First-principles data

| crystal | symmetry | lab value | theory | result |
|---|---|---|---|---|
| Pb₂Y | I4₁/amd | - | r²SCAN | density 9.79 g/cm3; energy above the lowest-energy combination of other phases 10 meV atom⁻¹; crystal binding energy relative to isolated atoms 3.75 eV atom⁻¹; DOS at EF 0.51 per eV per atom |
| Bi₂Fe₂In₂O₉ | Pbam | - | r2SCAN+U | density 6.86 g/cm3; energy above the lowest-energy combination of other phases 78 meV atom⁻¹ |
| BIr₆Mg₂ | Fm-3m | - | r²SCAN | density 16.04 g/cm3; energy above the lowest-energy combination of other phases 43 meV atom⁻¹; crystal binding energy relative to isolated atoms 6.13 eV atom⁻¹; DOS at EF 0.71 per eV per atom |
| Cu5Zn2Si | I4/mmm | - | r²SCAN | density 8.22 g/cm3; energy above the lowest-energy combination of other phases 27 meV atom⁻¹; crystal binding energy relative to isolated atoms 3.46 eV atom⁻¹; DOS at EF 0.25 per eV per atom |
| As₄Sr₃ | Fdd2 | - | r²SCAN | density 4.64 g/cm3; energy above the lowest-energy combination of other phases -13 meV atom⁻¹; crystal binding energy relative to isolated atoms 3.56 eV atom⁻¹ |
| Ho₆O₁₂Pu | R-3 | - | r²SCAN | density 9.10 g/cm3; energy above the lowest-energy combination of other phases -26 meV atom⁻¹ |
| Ta5Rh | C2/m | - | r2SCAN+rVV10 | density 16.36 g/cm3; energy above the lowest-energy combination of other phases -2 meV atom⁻¹; crystal binding energy relative to isolated atoms 8.17 eV atom⁻¹; DOS at EF 0.54 per eV per atom |
| Mn2Pd3 | I4/mmm | - | revTPSS | density 10.05 g/cm3; DOS at EF 0.33 per eV per atom |
| S₄V₅ | I4/m | - | r²SCAN | density 4.77 g/cm3; energy above the lowest-energy combination of other phases 96 meV atom⁻¹; crystal binding energy relative to isolated atoms 4.99 eV atom⁻¹; DOS at EF 0.29 per eV per atom |
| Ga₃Ta₅ | I4/mcm | - | r²SCAN | density 13.94 g/cm3; energy above the lowest-energy combination of other phases 14 meV atom⁻¹; crystal binding energy relative to isolated atoms 6.37 eV atom⁻¹; DOS at EF 0.54 per eV per atom |
| HfTiCN | R3m | - | r²SCAN | density 9.55 g/cm3; energy above the lowest-energy combination of other phases 52 meV atom⁻¹; crystal binding energy relative to isolated atoms 7.37 eV atom⁻¹; DOS at EF 0.30 per eV per atom |
| MgNiSi₂ | Cmcm | - | r²SCAN | density 3.91 g/cm3; energy above the lowest-energy combination of other phases 35 meV atom⁻¹; crystal binding energy relative to isolated atoms 4.23 eV atom⁻¹; DOS at EF 0.30 per eV per atom |
| Bi₂RhSr | Cmcm | - | r2SCAN+rVV10 | density 9.64 g/cm3; energy above the lowest-energy combination of other phases 42 meV atom⁻¹; crystal binding energy relative to isolated atoms 3.79 eV atom⁻¹; DOS at EF 0.31 per eV per atom |
| Ho2GaSe | Cmcm | - | r²SCAN | density 8.57 g/cm3; energy above the lowest-energy combination of other phases -11 meV atom⁻¹; DOS at EF 0.36 per eV per atom |
| Mo₂O₁₆P₄Sr | P2₁/c | - | r²SCAN | density 3.73 g/cm3; energy above the lowest-energy combination of other phases 6 meV atom⁻¹; crystal binding energy relative to isolated atoms 5.56 eV atom⁻¹ |
| CrMg₂S₈Sc₃ | R-3m | - | r²SCAN | density 2.79 g/cm3; energy above the lowest-energy combination of other phases 21 meV atom⁻¹; crystal binding energy relative to isolated atoms 4.88 eV atom⁻¹ |
| orthorhombic bismuth metasilicate | Cmc2₁ | - | r2SCAN+rVV10 | density 7.96 g/cm3; energy above the lowest-energy combination of other phases 2 meV atom⁻¹; crystal binding energy relative to isolated atoms 5.04 eV atom⁻¹ |
| Bi₄O₁₁Ta₂ | P-1 | Bi4O11Ta2 (phase not stated): density = 9.306 g/cm³ (from XRD lattice parameters) | r²SCAN | density 9.22 g/cm3; energy above the lowest-energy combination of other phases -2 meV atom⁻¹; crystal binding energy relative to isolated atoms 5.41 eV atom⁻¹ |
| Hg₂In₉Sr₃ | Immm | - | r²SCAN | density 7.21 g/cm3; energy above the lowest-energy combination of other phases 20 meV atom⁻¹; crystal binding energy relative to isolated atoms 2.42 eV atom⁻¹; DOS at EF 0.31 per eV per atom |
| ordered Hf₀.₅Zr₀.₅C | P4/mmm | - | r²SCAN | density 9.54 g/cm3; energy above the lowest-energy combination of other phases 5 meV atom⁻¹; crystal binding energy relative to isolated atoms 7.88 eV atom⁻¹; DOS at EF 0.12 per eV per atom |
| Na₄Fe(P₃O₉)₂·4H₂O | P-1 | - | r2SCAN+U | density 2.58 g/cm3; energy above the lowest-energy combination of other phases 23 meV atom⁻¹ |
| Hf₃O₈Sn | P-1 | - | r²SCAN | density 9.31 g/cm3; energy above the lowest-energy combination of other phases 41 meV atom⁻¹; crystal binding energy relative to isolated atoms 7.03 eV atom⁻¹ |
| N₂OS₃ | Cc | - | optB86b-vdW | density 2.12 g/cm3; energy above the lowest-energy combination of other phases 368 meV atom⁻¹ |
| wurtzite CdO | P63mc | CdO (Fm-3m): density = 8 g/cm³, cohesive energy = 148 kcal/mol | r²SCAN | density 6.56 g/cm3; crystal binding energy relative to isolated atoms 3.13 eV atom⁻¹ |